Simulation summary

HSEsol run on wurtzite CdS (P63mc, #186), substitutional W on the Cd site (WCd), substitution level 1/18 (remark: doubtful) finished: calculated largest energy gap near the Fermi level = 1.204 eV, net spin magnetization integrated over the cell = 2 μ_B, highest spin magnetic moment among all atomic sites = 1.231 μ_B [experiment: undoped CdS (P63mc): band gap = 2.4 eV (bulk)]
HSE06 hybrid DFT run on cubic Ta4GaTe4Se4 (F-43m, #216), substitutional Al on the Ga site (AlGa), substitution level 1/4 finished: DOS within ~0.4 eV of EF = 0.520 states/eV per atom
r2SCAN meta-GGA run on CaGa3Al (I4mm) finished: unit-cell edge length a = 4.341 Å, lattice parameter c = 10.71 Å
GGA-PBEsol run on orthorhombic TiPt5 (Cmmm, #65), (100) facet, film thickness 3.9 Å finished: WF = 5.4 eV
PBE0 run on monoclinic Sr2Bi2O5 (P21/m, #11) finished: calculated largest energy gap near the Fermi level = 3.957 eV, calculated gap between the highest occupied and lowest unoccupied levels = 3.957 eV
SG4 run on mullite-type Bi2Al4O9 finished: calculated largest energy gap near the Fermi level = 2.682 eV, calculated gap between the highest occupied and lowest unoccupied levels = 2.682 eV
GGA-PBEsol run on orthorhombic Cr2Pd6Ni (Fmmm, #69), (010) facet, film thickness 11.1 Å (remark: not the ground state) finished: DOS within ~0.2 eV of EF = 1.271 states/eV per atom, spin polarization near the Fermi level = 58.81 %, highest spin magnetic moment among all atomic sites = 2.309 μ_B
rVV10 run on monoclinic WMo2ReSe8 (Pm, #6) finished: B0 = 41 GPa
HSE06 hybrid DFT run on rhombohedral NaLaTl2I6 (R3, #146) finished: formation enthalpy = -1.3 eV/atom
r²SCAN+SOC run on LaPd2Ga (R-3m), (11-20) surface, 13.1 Å film (remark: doubtful: it includes the strain energy of another functional's geometry) finished: specific surface energy = 1.2 J/m2
HSE06 hybrid DFT run on monoclinic BaCoTaO5 (C2/c, #15) finished: unit-cell edge length a = 6.957 Å, lattice constant b = 9.556 Å, lattice parameter c = 7.538 Å, crystal density = 6.573 g/cm3, mean nearest-neighbour distance = 1.984 Å, conventional unit cell angle β = 112.8 °
HSE06 hybrid DFT run on triclinic LaAg9Zn3 (P-1, #2), neutral Zn on the Ag site (ZnAg) (14-fold site), simulation box of 26 atoms finished: DOS within ~0.4 eV of EF = 0.342 states/eV per atom